Within HSE06, interstitial tungsten in cubic GaAs (net spin 2 μB at charge +2 and 1 μB at charge +1) (remark: such values missed their lab check) is found to have a free-to-bound emission linewidth at 0 K (electron capture in charge state +2) of 0.11 eV and a PL band width W(0 K) for hole capture by the +1 state of 0.12 eV. A fluorine substitutional on oxygen neighboring an yttrium substitutional on hafnium in monoclinic HfO2 (charge 0, on the O site with 3 Hf at 2.04 to 2.14 Å, atom: Y with 6 O at 2.15 to 2.33 Å and 1 F at 2.24 Å, part of the defect) was studied in r2SCAN ΔSCF (remark: such values missed their lab check, which had only other elements), where its Y 3d core-level shift with respect to Y_Hf in the -1 charge state equals 0.56 eV, its initial-state Y 3d binding-energy shift with respect to the Y_Hf defect with charge -1 equals 0.52 eV and its final-state contribution to the Y 3d core-level shift relative to Y on the Hf site in charge state -1 equals 0.04 eV.